Simulation summary

With r2SCAN, we obtain for Zr at the Σ17 (530)[001] symmetrical tilt grain boundary in body-centred cubic Mo (substituting for Mo 3.0 Å from the boundary plane, one solute atom per 0.87 nm²) (remark: this method missed its lab check) a solute segregation energy, referenced to a substitutional site in bulk Mo (negative values favour segregation) of -0.25 eV.
With r2SCAN, we obtain for Sn at the Mo/α-Al$_{2}$O$_{3}$ coincidence phase boundary, (110) plane of Mo against the Al-terminated (0001) plane of α-Al$_{2}$O$_{3}$ (substituting for Mo 1.5 Å from the interface plane, one solute atom per 0.77 nm², matched at 11:4 surface cells, rotated by 7.1°, Al2O3 strained by 2.4% and -3.9%) (remark: not checked against measurements; an idealized interface, with no sites tried inside the Al2O3; the cell's two interfaces act on each other across the thin layer) a solute segregation energy, referenced to a substitutional site in bulk Mo (negative values favour segregation) of -0.81 eV.
Calculations on Ti segregated to the coincidence interface between Mo(110) and Ru(0001) (substituting on the most compressed Mo site, one solute atom per 1.05 nm², matched at 15:16 surface cells, rotated by 24.7°, Ru strained by 3% and 0.9%) with r2SCAN (remark: not checked against measurements; an idealized interface, with no sites tried inside the Ru) yield a solute segregation energy, referenced to a substitutional site in bulk Mo (negative values favour segregation) of 0.01 eV.
With r2SCAN, we obtain for Co at the coincidence interface of Mo(110) with Ti-terminated TiN(111) (one solute atom per 0.98 nm², matched at 14:13 surface cells, rotated by 0.8°, TiN strained by 0.2% and -2.7%) (remark: not checked against measurements; an idealized interface, with no sites tried inside the TiN) a segregation energy at the most stable site, relative to a substitutional site in bulk Mo (negative = favorable segregation) of -0.31 eV.
With r2SCAN, we obtain for Si at the Mo/TaN coincidence phase boundary, (110) plane of Mo against the Ta-terminated (0001) plane of WC-type TaN (substituting on the most open Mo site, one solute atom per 1.05 nm², matched at 15:14 surface cells, rotated by 0.4°, TaN strained by 1.4% and -0.7%) (remark: not checked against measurements; an idealized interface, with no sites tried inside the TaN) a solute segregation energy, referenced to a substitutional site in bulk Mo (negative values favour segregation) of -0.13 eV.
Calculations on Mg at the Mo/β-Si$_{3}$N$_{4}$ coincidence phase boundary, (110) plane of Mo against (0001) plane of β-Si$_{3}$N$_{4}$ (most stable interstitial site, one solute atom per 1.05 nm², matched at 15:2 surface cells, rotated by 19.5°, Si3N4 strained by 3.6% and 1.5%) with r2SCAN (remark: not checked against measurements; an idealized interface, with no sites tried inside the Si3N4) yield a solute segregation energy, referenced to a substitutional site in bulk Mo (negative values favour segregation) of -1.38 eV.
With r2SCAN, we obtain for S segregated to the coincidence interface between Mo(110) and body-centered cubic Ta(110) (substituting on the most open Mo site, one solute atom per 0.63 nm², matched at 9:8 surface cells, rotated by 19.5°, Ta strained by 1.1% and 1.1%) (remark: not checked against measurements; an idealized interface, with no sites tried inside the Ta; an atom of the conductor has entered the other material) a solute segregation energy, referenced to a substitutional site in bulk Mo (negative values favour segregation) of -2.40 eV.
With RPBE, we obtain for Co segregant at the O-terminated Mo(110)/SiO$_{2}$(0001) coincidence interface (SiO$_{2}$ as α-quartz) (one solute atom per 1.19 nm², matched at 17:6 surface cells, rotated by 4.7°, SiO2 strained by -0.9% and -4.3%) (remark: not checked against measurements; an idealized interface, with no sites tried inside the SiO2; the partner has distorted) a segregation energy at the most stable site, relative to a substitutional site in bulk Mo (negative = favorable segregation) of -0.86 eV.